First-principles data

HSE06-D3(BJ)//r2SCAN+rVV10 gives the ligand transfer F* + AlCl(CH3)2 → Cl* + AlF(CH3)2, which hands Cl to a top Sc atom (originally bonded to 5 F; already with 2 Cl in place of as many F) on fivefold site of ScF₃(100) (1.62 nm² slab cell) (remark: not checked against measurements) an adsorption energy of the unreacted molecule (negative = exothermic) of -2.28 eV.
DD-PBE0 on HSE06 geometries gives a N_{C}-Vac_{C} pair in diamond (C) (charge state 0, total spin 1/2, point group approx. Cs) (remark: may be spin-contaminated) a total net spin on carbon atoms of 0.98 electrons and a total net spin on nitrogen atoms of 0.02 electrons.
DD-RSH-CAM gives a Mgᵢ center in luzonite AlAs₄Ga₃ (chemically ordered alloy) (remark: the guest may have taken a host atom's site) a shortest Mg–As bond length, q = 0 of 2.44 angstrom.
DFT-LDA predicts that polar orthorhombic (Pca21) HfO2 with Mg on 6.25% of the cation sites and compensating vacancies on 3.12% of the O sites ((111) film at -2% biaxial strain, one quasi-random Hf30Mg2O62 cell, uniform polarization reversal through the tetragonal structure) (remark: the same calculation in r2SCAN+rVV10 missed its lab check; the tetragonal structure is distorted; real films switch at far lower fields) has an intrinsic coercive field for forward switching, from the steepest slope of the energy path of 11.7 MV/cm and an intrinsic Ec from the steepest slope of the path (backward) of 7.2 MV/cm.
r²SCAN gives an O atom (bonded to 3 In and 1 Zn at 2.01 to 2.23 Å) in In-Zn-O in the amorphous phase (In:Zn at. ratio 2:1) (melt-quench model no. 4, without defects) (remark: such values missed their lab check; a learned potential made the glass) a ¹⁷O NMR quadrupolar coupling parameter C_Q of 2.26 MHz and a quadrupole asymmetry parameter η of 0.15.
transition-state theory on rev-vdW-DF2//r2SCAN+rVV10 predicts that the reaction Ge2H6(g) → Ge2H5* + H* (dissociative adsorption) at the two atoms of one dimer (bare Ge and bare Ge) on otherwise Cl-terminated Ge(001)-(2×1) (in-plane supercell area 2.56 nm²) (remark: r2SCAN+rVV10 missed its lab check on barriers) has a decadic logarithm of the rate per available site in 1/s, from the gas phase over the barrier, at 1 Torr and 300 °C of 2.4, a decadic logarithm of the rate per available site in 1/s, from the gas phase over the barrier, at 1 Torr and 400 °C of 2.3, a decadic logarithm of the rate per available site in 1/s, from the gas phase over the barrier, at 1 Torr and 500 °C of 2.3, a log10 of the rate constant in s⁻¹ from the adsorbed state at 300 °C of 7.1, a log10 of the rate constant in s⁻¹ from the adsorbed state at 400 °C of 7.9 and a log10 of the rate constant in s⁻¹ from the adsorbed state at 500 °C of 8.5.
RPBE gives interstitial B in the Σ9 (221)[11̄0] symmetric tilt GB of CsCl-structure RuAl (area per solute atom of 0.80 nm²) (remark: not checked against measurements; the fracture surfaces are metastable) a Δ(2γ_int) per solute atom in the Rice-Wang model, solute in the as-cleaved position (negative = embrittling) of -0.21 eV.
PBEsol on r2SCAN geometries predicts that Rh solute in cubic Au [Fm3̄m] (remark: the same calculation in r2SCAN missed its lab check on differences between solutes) has an equilibrium vacancy-mechanism diffusion activation energy Q, measured from its lowest-energy site of 2.19 eV.
r²SCAN gives a Si-site vacancy close to the SiO₂/Si₀.₂₅Ge₀.₇₅(001) interface with relaxed Si₀.₂₅Ge₀.₇₅ (1.0 Å into the Si0.25Ge0.75 from interface 1, at a site bonded to 1 Ge + 1 O + 2 Si) (remark: one site in one model; shallow levels aren't counted; a nearby site is lower; a lower state of another sort isn't counted; includes a wider rearrangement of the stack; its rebonding leaves an atom further out short of a bond) a stable charge state at the VBM of Si₀.₂₅Ge₀.₇₅ of 0.00 e and a q (EF at Si₀.₂₅Ge₀.₇₅ CBM) of -2 e.
PBEsol on rescaled r2SCAN geometries predicts that the bound P–vacancy pair, with the vacancy on the Ti site, in tetragonal Al₃Ti [I4/mmm] (P with 3 Ti and 9 Al neighbors, one Al leaving its site to form the antisite Al_Ti, incl. vacancy formation, μ_P from PH₃ consumed and H₂ released, μ_Ti from pure Ti) (remark: not checked against measurements) has a heat of solution without zero-point correction of 1.46 eV and a solution energy with zero-point vibrational energy (ZPVE) evaluated at the r2SCAN level of 1.27 eV.
r²SCAN predicts that an In atom (bonded to 5 O at 2.09 to 2.32 Å) in In-Zn-O in the amorphous phase (In:Zn at. ratio 1:1) (melt-quench model no. 5, without defects) (remark: such values missed their lab check, which had only other elements; a learned potential made the glass) has a ¹¹⁵In quadrupole coupling C_Q (eQV_zz/h) of -203 MHz and a quadrupole asymmetry parameter η of 0.81.
RPBE on r2SCAN+rVV10 geometries gives (0001)-oriented wurtzite Al₀.₈₆B₀.₁₄N between short-circuited titanium-terminated TiN(111) electrodes (8 cation monolayers, zigzag-chain minority-cation order, rs-TiN epitaxially strained to the film, single-domain state) (remark: the same calculation in HSE06 missed its lab check; an interface reacted) an electron barrier Φe at the interface with negative bound polarization charge of 1.56 eV, an electron Schottky barrier height with polarization pointing toward the interface of 1.99 eV, a φBp at the interface where P points from the electrode into the film of 2.99 eV and a depth of the valence-band maximum below the electrode Fermi level (P toward the interface) of 2.56 eV.
HSE gives an Y_{La}-Y_{La} pair in hexagonal La₂O₃ (charge -1, spin 1/2, about C1 symmetry, nucleus: La with 7 O at 2.35 to 2.89 Å, with the most spin) (remark: the defect's images may have set the spin's place) a ∫(ρ↑ − ρ↓) dV over the atom's Voronoi cell of 0.103 electrons, an integrated s spin density inside the atomic PAW sphere of 0.001 electrons, an atomic p spin population ρp (PAW sphere) of 0.004 electrons, a d contribution to the site's PAW-sphere spin magnetisation of 0.045 electrons and a f component of the site's PAW-sphere spin magnetisation of 0.011 electrons.
GGA-PBEsol predicts that substitutional V on the Pt site at the 1/2⟨110⟩ 60° dislocation in cubic Pt [Fm3̄m] (b = 1/2⟨110⟩, line direction ⟨110⟩, slip plane (111), defect spacing of 8.3 Å along the line) has a nearest-neighbor distance of V in the bulk of 2.71 angstrom and a net charge on the vanadium atom from Löwdin population analysis, in the bulk of 0.36 e.
r2SCAN+rVV10//rev-vdW-DF2 gives formation of cyclo[C(CH₃)(NCH₃)N(CH₃)Si]* and H* from cyclo[C(CH₃)(NCH₃)N(CH₃)SiH]* on the Ni(111) facet (remark: the same calculation in rev-vdW-DF2 missed its lab check; no saddle was found on the path; the top lies below the separated reactants or products) a barrier along the proposed path, relative to the adsorbed reactant of -0.01 eV.
r²SCAN predicts that He interstitial migration in cubic AlCo [Pm3̄m] (rate-limiting transition state for 3D diffusion, He with 1 Al and 1 Co neighbors) (remark: run without spin, though r2SCAN would give the crystal moments) has a QTAIM atomic charge q(He) of -0.21 e and a V_Bader(He) of 3.6 Å³.
HSE predicts that an O vacancy with added H and OH near the interface of nitrided SiO2 on the polar faces of 4H-SiC (0.9 Å into the amorphous SiO2 from interface 1, the Si face, (0001), of 4H-SiC against nitrided SiO2) (remark: one site in one model; a lower structure may be missing; this method missed its lab check) has a position of the +2/0 charge transition level relative to the valence-band maximum of 4H-SiC of 1.10 eV.
rev-vdW-DF2 gives the elementary step CH₃NC(CH₃)NCH* + * → CH₃NC(CH₃)NC* + H* on Co(0001) a r(C···H) of the scissile bond in the transition structure of 1.62 angstrom, a transition-state imaginary-mode wavenumber with immobile slab atoms, sign dropped of 752 cm-1, a q_ads(TS), net Bader charge of -1.04 e and a ΔE_ZPE‡ for the forward reaction of -0.18 eV.
LAK on r2SCAN geometries predicts that an H atom (neighbours Zn at 1.66 Å (which has 4 O), In at 2.15 Å (5 O), In at 2.36 Å (5 O); nearest O at 2.42 and 2.47 Å) at an O vacancy with one H 2.9 Å away (charge 0; as H on metal; the missing O was bonded to 2 In, 1 Ga and 1 Zn; the metals nearest to the vacant site are Ga at 1.6 Å, In at 2.2 Å, In at 2.3 Å, Zn at 2.4 Å and Ga at 3.2 Å) in amorphous oxide with a metal composition of In:Ga:Zn = 3:1:1 (remark: a learned potential made the glass; the structure isn't a minimum in HSE06; it may ionize in a larger cell; this form is never the stable one in HSE06) has a local s spin magnetization inside the PAW sphere of 0.012 electrons.
harmonic transition-state theory on optB88-vdW//rev-vdW-DF2 gives the reaction Si2H6* → 2 SiH3* on Co/Si-terminated CoSi(100) precovered with 0.6 iPr-dad per nm² (1.56 nm² cell, iPr-dad: 1,4-diisopropyl-1,4-diazabutadiene) (remark: the same calculation in rev-vdW-DF2 missed its lab check on clean surfaces' barriers; it may split as it lands) a log₁₀ of the forward rate constant kf (s⁻¹) at 200 °C of 5.4, a log₁₀ of the forward rate constant kf (s⁻¹) at 300 °C of 6.6 and a log₁₀ of the forward rate constant kf (s⁻¹) at 400 °C of 7.4.
r2SCAN on HSE06 geometries gives a Sc_{Si} center in 4H-CSi [P6₃mc] (polytype: 4H, site: Si (k), charge: 0, electron spin: 1/2, symmetry: ~Cs) a total net spin on carbon atoms of 0.88 electrons, a total net spin on scandium atoms of 0.10 electrons and a total net spin on silicon atoms of 0.02 electrons.
r2SCAN+rVV10 gives RuO₄ adsorbed on Si(111)-(1×1)-Cl with monolayer Cl termination of the top Si atoms (associative (non-dissociative) adsorption at 0.87 nm⁻²) (remark: at best metastable, as a reacted form is lower in r2SCAN+rVV10) a net Bader charge of the adsorbate of -0.02 e and an E_vac(after adsorption) − E_vac(before adsorption) of 0.05 eV.
transition-state theory on RPBE//r2SCAN+rVV10 gives the reaction H2S(g) → SH* + H* (dissociative adsorption) at the two atoms of one dimer (bare As and bare As) on clean InAs(001)-β2(2×4) (upper dimer, 2.96 nm² supercell) (remark: r2SCAN+rVV10 missed its lab check on barriers; the saddle may be that of another motion) a decadic logarithm of the rate per available site in 1/s, from the gas phase over the barrier, at 1 Torr and 400 °C of -5.4, a decadic logarithm of the rate per available site in 1/s, from the gas phase over the barrier, at 1 Torr and 550 °C of -4.0, a decadic logarithm of the rate per available site in 1/s, from the gas phase over the barrier, at 1 Torr and 700 °C of -2.9, a log10 of the rate constant in s⁻¹ from an intermediate at 400 °C of 2.7, a log10 of the rate constant in s⁻¹ from an intermediate at 550 °C of 4.5 and a log10 of the rate constant in s⁻¹ from an intermediate at 700 °C of 5.7.
ωB97M-V/SMD//B3LYP-D4 predicts that the Ge(SiH₃)₃-OH cluster (model of SiGe) at the intermediate of Ge-O bond scission by H₃O⁺ acid hydrolysis in water (3 further explicit waters, etchant at 1 mol/L, associative path; at this point: adduct) (remark: a structure keeps a stray imaginary mode) has a Ge-O Wiberg bond order (bond to the leaving group) of 0.17, an IAO net charge q(Ge) of the central atom of 0.25 e and an IAO-derived partial atomic charge on the O being displaced of -0.75 e.